DFT results

- (100) tetragonal barium thioaluminate surface (space group I422, no. 97), film thickness 11.5 Å: PBEsol surface energy σ 0.25 J m⁻²
- tetragonal Zn4CdIn3Ga4 (space group I4mm, no. 107): PBEsol calculated band-gap energy 0.00 eV